DFT results

Crystal  Case  Method  Remark  Thermochemical threshold energy at 0 K [eV]
gas-phase dissociative electron attachment e⁻ + VMe → V + CH3⁻  -  CCSD(T)//ωB97X-D3(BJ)  not checked against measurements; a ground state's spin is unsure  2.08
gas-phase ion-pair dissociation e⁻ + MoO₂ClBr → MoO₂Br⁺ + Cl⁻ + e⁻  -  B2GP-PLYP-D3(BJ)//ωB97X-D3(BJ)  not checked against measurements  9.77
dissociative attachment process e + CoCl(CO)₂ → Cl⁻ + Co(CO)₂ in the gas phase  -  ωB97M-V//ωB97X-D3(BJ)  not checked against measurements; the double hybrid and the other functionals disagree  0.37
the gas-phase dissociative electron attachment e⁻ + Zr(NH2)(NMe2)2 → Zr(NH2)(NMe2) + NMe2⁻  -  r2SCAN-D4//ωB97X-D3(BJ)  not checked against measurements; a ground state's spin is unsure  3.43
gas-phase ion-pair dissociation e⁻ + BHCl₂ → BCl₂⁺ + H⁻ + e⁻  -  ωB97M-V//ωB97X-D3(BJ)  not checked against measurements  10.95
gas-phase dissociative electron attachment e⁻ + Ti(NMe2)(OH) → Ti(OH)⁻ + NMe2  -  CCSD(T)//ωB97X-D3(BJ)  not checked against measurements  2.98
gas-phase dissociative ionization e⁻ + LaCl2(OMe) → LaCl2 + OCH3⁺ (rearranged) + 2 e⁻  -  CCSD(T)//ωB97X-D3(BJ)  not checked against measurements  12.22
the gas-phase dissociative electron attachment e⁻ + C6F12O → CF3CFC(O)CF(CF3)2 + F⁻  parent molecule: perfluoro(2-methyl-3-pentanone)  B2GP-PLYP-D3(BJ)//ωB97X-D3(BJ)  not checked against measurements  1.15
reaction CH₂FCF₂(g) + e⁻ → CF₂(g) + CH₂F⁻(g)  parent molecule: 1,1,2-trifluoroethyl radical  PBE0-D3(BJ)//ωB97X-D3(BJ)  not checked against measurements  2.61
N⁺ production in the gas phase through e⁻ + NI → N⁺ + I + 2e⁻  -  ωB97M-V//ωB97X-D3(BJ)  not checked against measurements  16.08
gas-phase ion-pair formation e⁻ + SbMe2(SMe) → SbMe(SMe)⁺ + CH3⁻ + e⁻  -  ωB97M-V//ωB97X-D3(BJ)  not checked against measurements  9.38
gas-phase dissociative ionization e⁻ + AlH3(thf) → AlH2(thf) + H⁺ + 2 e⁻  thf: tetrahydrofuran  r2SCAN-D4//ωB97X-D3(BJ)  not checked against measurements  17.12
gas-phase electron-impact dissociative ionization e + WClBr₃ → WClBr₂⁺ + Br + 2e  -  ωB97M-V//ωB97X-D3(BJ)  not checked against measurements; a ground state's spin is unsure  11.28
gas-phase dissociative ionization e⁻ + GeEt2 → GeEt⁺ + C2H5 + 2 e⁻  -  CCSD(T)//ωB97X-D3(BJ)  not checked against measurements  9.46
gas-phase dipolar dissociation e⁻ + CH₃CF₃ → CF₃⁻ + CH₃⁺ + e⁻  parent molecule: 1,1,1-trifluoroethane  PBE0-D3(BJ)//ωB97X-D3(BJ)  not checked against measurements  12.71
gas-phase ion-pair formation e⁻ + HCOOMe → OCH3⁻ + HCO⁺ + e⁻  parent molecule: methyl formate  ωB97M-V//ωB97X-D3(BJ)  not checked against measurements  10.94